crystal; symmetry; theory; result
ZnGa4As4S; R3m; GW (G0W0@r2SCAN); calculated E_g 1.6 eV
MnPtSnO6; P42nm; r2SCAN+U; "in-plane electron effective mass m*_ab 1.4 mₑ; electron effective mass m_e* along the c direction 1.1 mₑ"